Benchmark for γ-Y2Si2O7 (P21/c)

### Thermal expansion at 300 K
| source | value | notes |
|---|---|---|
| r2SCAN meta-GGA | 1.6 10⁻⁶/K | calculated |
| r²SCAN, quasi-harmonic to first order | 1.6 10⁻⁶/K | calculated |
| experiment | 3.9 10⁻⁶/K | γ, ceramic, 300 to 1527 K |

### Shear modulus
| source | value | notes |
|---|---|---|
| r2SCAN meta-GGA | 66 GPa | calculated |
| GGA-PBE | 62.64 GPa | calculated |
| MACE-MPA-0 (machine-learned potential) | 60.14 GPa | calculated |
| r²SCAN+rVV10 | 65.55 GPa | calculated |
| experiment | 61 GPa | γ, ceramic |

### Density
| source | value | notes |
|---|---|---|
| GGA-PBEsol | 4.073 g/cm³ | calculated |
| GGA-PBE | 3.958 g/cm³ | calculated |
| r2SCAN meta-GGA | 4.05 g/cm³ | calculated |
| experiment | 4.04 g/cm³ | γ, theoretical density |

### Young's modulus
| source | value | notes |
|---|---|---|
| r2SCAN meta-GGA | 172 GPa | calculated |
| r²SCAN+rVV10 | 170.9 GPa | calculated |
| MACE-MPA-0 (machine-learned potential) | 155.7 GPa | calculated |
| GGA-PBE | 162.2 GPa | calculated |
| experiment | 155 GPa | γ, ceramic |

### Bulk modulus
| source | value | notes |
|---|---|---|
| MACE-MPA-0 (machine-learned potential) | 126 GPa | calculated |
| r²SCAN+rVV10 | 145.2 GPa | calculated |
| GGA-PBE | 131.9 GPa | calculated |
| r2SCAN meta-GGA | 143 GPa | calculated |
| experiment | 112 GPa | γ, ceramic |

### Poisson's ratio
| source | value | notes |
|---|---|---|
| r²SCAN+rVV10 | 0.304 | calculated |
| MACE-MPA-0 (machine-learned potential) | 0.294 | calculated |
| r2SCAN meta-GGA | 0.3 | calculated |
| GGA-PBE | 0.295 | calculated |
| experiment | 0.27 | γ, ceramic |